Simulation summary

Zn4SeS3 (P-43m), interstitial Li, an ordered alloy | DD-RSH-CAM | d_min(Li–S), q = +1 2.33 Å
galena (PbS) (Fm-3m), interstitial Li | hybrid DFT (HSE06) | d_min(Li–S), q = +1 2.46 Å